{"compound": "Al(N(CH3)2)(EtCp) adsorbed on Al/Co-terminated CoAl(110)", "method": "rev-vdW-DF2", "net Bader charge of the adsorbate [e]": -0.29, "work function change upon adsorption at one adsorbate per 1.6 nm² [eV]": -0.73, "wavenumber of the stiffest harmonic adsorbate mode [cm⁻¹]": 3032}
{"compound": "gaseous Rh(OMe)3", "system": "name: trimethoxorhodium", "method": "ωB97M-V//ωB97X-D3(BJ)", "relative electronic energy of the triplet (singlet = 0) [eV]": 0.38}
{"compound": "O6Re2Sc", "space_group": "P21/c", "system": "relaxed using the r2SCAN functional, b the shortest axis and a the longest", "method": "HSE06", "resistivity scaling figure of merit ρλ (constant-λ approximation, from orientation-averaged σ) [×10⁻¹⁶ Ω m²]": 27.7}
{"compound": "hydrogenated amorphous Si network (H12Si108) in which 10% of the atoms are H", "system": "reaction Si-H + H2O → Si-OH + H2 of one molecule with one Si-H bond, at one 1.5 Å bond picked as typical, with the attacked Si bonded to 2 H and 2 Si, and the leaving H to 1 Si", "method": "r2SCAN on r2SCAN+rVV10 geometries", "remark": "not checked against measurements; a learned potential made the glass; some cells of the glass have a lower form", "energy of the pre-reaction complex relative to the gas-phase molecule and the bare glass [eV]": 0.19}
{"compound": "otherwise H-saturated Ge(001)(2×1)", "system": "reaction Ge2H6(g) → Ge2H5* + H* (dissociative adsorption) at the two atoms of one dimer (bare Ge and bare Ge), slab model with a 2.56 nm² lateral cell", "method": "transition-state theory on rev-vdW-DF2//r2SCAN+rVV10", "remark": "r2SCAN+rVV10 missed its lab check on barriers", "base-10 logarithm of the per-site rate (s⁻¹, per free site) of barrier crossing from the gas at 1 Torr and 300 °C": 0.0, "base-10 logarithm of the per-site rate (s⁻¹, per free site) of barrier crossing from the gas at 1 Torr and 400 °C": 0.2, "base-10 logarithm of the per-site rate (s⁻¹, per free site) of barrier crossing from the gas at 1 Torr and 500 °C": 0.4, "log10 k (s⁻¹) for barrier crossing from the adsorbed state, 300 °C": 7.3, "log10 k (s⁻¹) for barrier crossing from the adsorbed state, 400 °C": 8.0, "log10 k (s⁻¹) for barrier crossing from the adsorbed state, 500 °C": 8.6}
{"compound": "the gas-phase dissociation Sn(OtBu) → Sn + OtBu", "method": "r2SCAN-D4//ωB97X-D3(BJ)", "remark": "not checked against measurements; an atom's spin-orbit lowering may be too small", "BDE(0 K) [eV]": 3.17}
{"compound": "CCO* on O-precovered Mo(110), 10.7 O nm⁻²", "system": "slab area 1.12 × 10⁻¹⁴ cm² per cell", "method": "optB88-vdW//rev-vdW-DF2", "remark": "the same calculation in rev-vdW-DF2 missed its lab check on clean surfaces; the layer has a lower arrangement that the search missed", "reaction energy to form it from the gases CH4, H2O and H2 [eV]": 2.16, "shift in adsorption energy vs. the clean surface (positive if weaker) [eV]": 0.21}
{"compound": "gas-phase dissociative electron attachment e⁻ + HfPhCl3 → HfCl3 + Ph⁻", "method": "r2SCAN-D4//ωB97X-D3(BJ)", "remark": "not checked against measurements", "thermodynamic threshold (T = 0 K) [eV]": 2.77}